Calculated properties

dissociative electron capture by gaseous MoO₂(OH)₂ to give MoO(OH)₂⁻ and atomic oxygen; ωB97M-V//ωB97X-D3(BJ) (remark: not checked against measurements); thermochemical threshold energy at 0 K 5.00 eV
gas-phase reaction e + Se(SiH₃)Cl → Se(SiH₃) + Cl⁺ + 2e; r²SCAN-D4//ωB97X-D3(BJ) (remark: not checked against measurements); thermochemical threshold energy at 0 K 15.57 eV
gas-phase ion-pair formation e⁻ + SiHMe3 → SiHMe2⁺ + CH3⁻ + e⁻; ωB97M-V//ωB97X-D3(BJ) (remark: not checked against measurements); thermochemical threshold energy at 0 K 10.47 eV
gas-phase dissociative ionization e⁻ + GaH(NMe2)2 → Ga(NMe2)2 + H⁺ + 2 e⁻; PBE0-D3(BJ)//ωB97X-D3(BJ) (remark: not checked against measurements); thermochemical threshold energy at 0 K 16.98 eV
dissociative electron ionisation of isolated HfCl₃(OCH₂CF₃) (products: HfCl₃, rearranged OCH₂CF₃⁺, 2 e⁻); B2GP-PLYP-D3(BJ)//ωB97X-D3(BJ) (remark: not checked against measurements); thermochemical threshold energy at 0 K 13.29 eV
dissociative electron ionisation of an isolated MoF₃ molecule into MoF₂⁺, atomic fluorine and 2 outgoing electrons; ωB97M-V//ωB97X-D3(BJ) (remark: not checked against measurements); thermochemical threshold energy at 0 K 14.12 eV
electron-attachment-induced AsH₃ loss from gas-phase MoO₂Cl₂(AsH₃) giving MoO₂Cl₂⁻; PBE0-D3(BJ)//ωB97X-D3(BJ) (remark: not checked against measurements); thermochemical threshold energy at 0 K -2.50 eV
the gas-phase ion-pair formation e⁻ + Si(OMe)3(StBu) → Si(OMe)2(StBu)⁺ + OCH3⁻ + e⁻; r²SCAN-D4//ωB97X-D3(BJ) (remark: not checked against measurements); thermochemical threshold energy at 0 K 9.27 eV
gas-phase dissociative ionization e⁻ + MoCl4(OEt) → MoCl4 + OEt⁺ (rearranged) + 2 e⁻; r²SCAN-D4//ωB97X-D3(BJ) (remark: not checked against measurements); thermochemical threshold energy at 0 K 8.76 eV
the gas-phase dissociative electron attachment e⁻ + ZrI3 → ZrI2⁻ + I; CCSD(T)//ωB97X-D3(BJ) (remark: not checked against measurements; includes a large, rough spin-orbit shift; a ground state's spin is unsure); thermochemical threshold energy at 0 K 1.99 eV
the gas-phase dissociative electron attachment e⁻ + AlMe(SiH3) → AlMe + SiH3⁻; B2GP-PLYP-D3(BJ)//ωB97X-D3(BJ) (remark: not checked against measurements); thermochemical threshold energy at 0 K 0.22 eV
gas-phase EI fragmentation pathway PtBr₂(CO) + e⁻ → [PtBr₂]⁺ + CO + 2e⁻; r²SCAN-D4//ωB97X-D3(BJ) (remark: not checked against measurements; a ground state's spin is unsure); thermochemical threshold energy at 0 K 11.84 eV